Q: What does DFT-PBEsol give for cubic Ru3Pt [Pm-3m] (on the lattice of Fe3Pt)?
A: The near-Fermi-level density of states (DOS, window half-width ≈ 0.2 eV) is 0.853 states/eV per atom and the mean carrier speed at the Fermi energy is 6.952 10⁵ m/s.

Task: estimate the DFT-PBE result for orthorhombic TaVCN [Pmm2].
Answer: near-Fermi-level density of states (DOS, window half-width ≈ 0.2 eV) 0.677 states/eV per atom

Q: What does DFT (r2SCAN) give for orthorhombic TiPb2NbO6 [Pmm2]?
A: The near-Fermi-level density of states (DOS, window half-width ≈ 0.2 eV) is 0.253 states/eV per atom.

Task: estimate the DFT-PBE result for tetragonal KCuCrN2 [P-4m2] (on the lattice of KCuWN2) (remark: doubtful).
Answer: near-Fermi-level density of states (DOS, window half-width ≈ 0.2 eV) 0.371 states/eV per atom

Q: What does optB88-vdW give for tetragonal SrPt2As2 [P4/nmm]?
A: The near-Fermi-level density of states (DOS, window half-width ≈ 0.2 eV) is 0.607 states/eV per atom.

In the lab, Fe3Al (D03, Fm-3m) shows an ordered moment of 1.46 μB (for Fe, Fe1 site).
Task: estimate the DFT (r2SCAN) result for L12 triiron aluminide [Pm-3m].
Answer: near-Fermi-level density of states (DOS, window half-width ≈ 0.2 eV) 0.387 states/eV per atom, mean carrier speed at the Fermi energy 3.651 10⁵ m/s, spin polarization around the Fermi energy -43.86 % and largest atomic spin magnetic moment 2.535 μ_B

Task: estimate the DFT-PBE result for hexagonal Ti4ZnGeC2 [P-6m2].
Answer: near-Fermi-level density of states (DOS, window half-width ≈ 0.2 eV) 0.493 states/eV per atom

Task: estimate the DFT-PBE result for niccolite (nickel monoarsenide).
Answer: near-Fermi-level density of states (DOS, window half-width ≈ 0.2 eV) 0.599 states/eV per atom, polarization-averaged intraband plasma energy 6.379 eV, ab-plane unscreened plasma frequency 6.343 eV, free-carrier plasma energy in the c direction 6.451 eV, ρ × λ (directional average) 8.157 10⁻¹⁶ Ω m² and ρλ figure of merit for basal-plane transport 8.371 10⁻¹⁶ Ω m²